Within DFT (PBEsol), Y3LuO6 (R3) is found to have a volumetric mass density of 6.352 g/cm^3, a nearest-neighbor distance averaged over all atoms of 2.203 Å, a lattice parameter a of 5.718 Å, a lattice parameter c of 14.89 Å, an average distance between Y and its 6 nearest neighbours of 2.279 Å and an average distance between Lu and its 6 nearest neighbours of 2.234 Å.